| Compound | Symmetry | Method | Result |
|---|---|---|---|
| monoclinic CsZnCrTe3 | P21/m, #11 | HSE06 | calculated band gap 0.83 eV |
| monoclinic Tl3Cr2SbSe6 | C2/m, #12 | r2SCAN+rVV10 | DOS at E_F with SOC 0.09 per eV per atom |
| CsTl2SbBr6 | R3 | r2SCAN+rVV10 shifted to the HSE06 gap | direct absorption onset at α = 1 μm⁻¹ 3.55 eV; calculated energy difference ΔE (absorption onset minus band gap) 0.06 eV; direct absorption onset at α = 10 μm⁻¹ 3.60 eV; α_dir(589 nm) 0.00 per μm; ideal solar conversion efficiency of a 0.5 micron thick PV cell without phonon-assisted absorption 1.0 % |
| Ca3Pd6Ga2 | Im-3m | r²SCAN | average volume per atom 19.5 A^3/atom |